First-principles data

Calculations on a substitutional cadmium impurity at the indium site (CdIn) in Ag₂Cl₆InNa (R3) (with 25% cadmium) with LDA (remark: doubtful) yield a net μ_spin per cell of 0.001 μ_B and a max. atomic spin moment ms of 0.000 μ_B.
Calculations on AlCu₁₂Ge₃ (Im3̄m) with GGA-PBEsol yield a density of electronic states g(E) within roughly 0.4 eV on either side of the Fermi level of 0.309 states/eV per atom and a mixing energy relative to Cu₃Ge and Cu₃Al in the Pm3̄m structure of 3.371 meV per atom.
Calculations on GeMgP₄SiZn (I4̄) with GGA-PBEsol yield a transverse acoustic velocity vT in polycrystalline form of 3.514 km s⁻¹ and a ΘD (elastic) of 427.8 K.
Calculations on a neutral native tin interstitial (Snᵢ) in SnTe₄Y₅ (I4/m) (30-atom cell, μi = μi(pure element)) with GGA-PBEsol yield a formation enthalpy of 3.5 eV.
Calculations on Br₂Cl₂Hf (P2/c) with r²SCAN+D3(BJ) yield a cell length a of 6.341 Å, a lattice parameter b of 7.948 Å and a lattice parameter c of 6.194 Å.
With HSE06, we obtain for the (10-10) surface of Mo2Zn (P-3m1) (11.5 Å film) (remark: doubtful: it includes the strain energy of another functional's geometry) a surface energy per unit area of 3.4 J m⁻².
Calculations on a substitutional tantalum impurity at the niobium site (TaNb) in MoNb₂Ni (P4/mmm) (site fraction 1/16) with r²SCAN (remark: doubtful: the result may have an error that comes from the set-up or the analysis) yield a substitutional energy of -0.3 eV.
With DSH, we obtain for a substitutional tin impurity at the silicon site (SnSi) in SSeSi (Cmmm) (site fraction 1/8) a theoretical largest spacing between adjacent energy levels near the Fermi level of 3.506 eV and a theoretical HOMO-LUMO energy gap ΔEHL of 3.506 eV.
Calculations on MgSSe₇Zn₇ (Cm) with GGA-PBEsol yield an E_form of -0.7 eV per atom.
With r²SCAN+rVV10, we obtain for Sc6Zn2CS (C2/m) an atomic volume of 19 A^3/atom.
With PET-MAD-S 1.6 (machine-learned potential), we obtain for In₂NSc₆ (Fm3̄m) a polycrystalline P-wave velocity of 5.410 km s⁻¹, a transverse acoustic velocity vT in polycrystalline form of 3.162 km s⁻¹ and a ΘD (elastic) of 383.4 K.
Calculations on a sheet of YClBr2 (C2/m) (5 layers) with rVV10 yield a CBM depth below vacuum of 3.8 eV.
Calculations on O₄RuY (P2₁/c) with GGA-PBEsol yield an atomic volume of 12 A^3/atom.
With GGA-PBEsol, we obtain for a substitutional selenium impurity at the tellurium site (SeTe) in Pd₅ScTe (P4/mmm) (site fraction 1/4) a density of electronic states g(E) within roughly 0.4 eV on either side of the Fermi level of 0.373 states/eV per atom.
Calculations on Hf substituting for Cu in stannite Cu2CdGeSe4 (I-42m) (1 in 8) with r²SCAN yield a cell length a of 5.809 Å, a lattice parameter c of 11.48 Å, a mean dopant-site bond length (CN = 4) of 2.532 Å and a relative change in mean atomic volume of 4.865 %.
With mBEEF, we obtain for a neutral interstitial boron atom (Bᵢ) in Mg₄Pt₂Y (P4₂/mnm) (calculated in a cell of 28 atoms) a density of electronic states g(E) within roughly 0.4 eV on either side of the Fermi level of 0.477 states/eV per atom.